{"formula": "Ga4SnS7", "sg": "Pc, No. 7", "xc": "vdW-DF-cx", "energy of formation [eV/atom]": -0.7}